Computed values

Formula  Space group  Case  Functional  Remark  Result
α-quartz SiO2  P3221  C on O's site, charge -1, spin 1/2, about C1 symmetry, nucleus: Si with 3 O at 1.65 to 1.66 Å and 1 C at 1.74 Å, 1.74 Å from the atom with the most spin  PBEsol on HSE06 geometries  -  net spin on the atom (in its Voronoi cell) 0.043 electrons
4H-silicon carbide  -  N–F defect pair (N_C–Fᵢ), 4H polytype, charge +1, spin 1/2, on the quasi-cubic site of C, about Cs symmetry, nucleus: F with 2 Si at 1.63 to 2.00 Å, part of the defect, 1.95 Å from the atom with the most spin  PBEsol on HSE06 geometries  this charge is never the stable one  net spin on the atom (in its Voronoi cell) 0.078 electrons
diamond cubic silicon  -  B–Co defect pair (B_Si–Coᵢ), charge 0, spin 1, about C3v symmetry, nucleus: Si with 4 Si at 2.35 to 2.36 Å, 4.54 Å from the atom with the most spin, mean of 3 alike  HSE06 hybrid DFT  -  net spin on the atom (in its Voronoi cell) 0.005 electrons; net s spin on the atom (in its PAW sphere) 0.001 electrons; net p spin on the atom (in its PAW sphere) 0.002 electrons
monoclinic HfO2  P21/c  Ru on Hf's site, charge -1, spin 1/2, about C1 symmetry, nucleus: Hf with 7 O at 2.04 to 2.25 Å, 3.32 Å from the atom with the most spin  HSE06 hybrid DFT  -  net spin on the atom (in its Voronoi cell) 0.001 electrons; net d spin on the atom (in its PAW sphere) 0.001 electrons
β-silicon nitride  -  Fe on the Si site (Fe_Si), charge 0, spin 2, about Cs symmetry, nucleus: Fe with 4 N at 1.81 to 1.86 Å, part of the defect and with the most spin  HSE06 hybrid DFT  the ground state is unsure  net spin on the atom (in its Voronoi cell) 3.510 electrons; net s spin on the atom (in its PAW sphere) 0.016 electrons; net p spin on the atom (in its PAW sphere) 0.077 electrons; net d spin on the atom (in its PAW sphere) 3.350 electrons
zinc blende SiGe  -  C at an interstitial site (Cᵢ), an ordered alloy, charge -1, spin 1/2, about Cs symmetry, nucleus: C with 2 Si at 1.78 Å and 1 Ge at 1.88 Å, part of the defect, 1.88 Å from the atom with the most spin  HSE06 hybrid DFT  -  net spin on the atom (in its Voronoi cell) 0.017 electrons; net s spin on the atom (in its PAW sphere) 0.001 electrons; net p spin on the atom (in its PAW sphere) 0.006 electrons
A-type lanthanum oxide  -  La monovacancy (V_La), charge -2, spin 1/2, about Cs symmetry, nucleus: La with 7 O at 2.30 to 2.96 Å, 2.86 Å from the atom with the most spin, mean of 2 alike  r2SCAN on HSE06 geometries  this charge is never the stable one; the state is in doubt  net spin on the atom (in its Voronoi cell) -0.007 electrons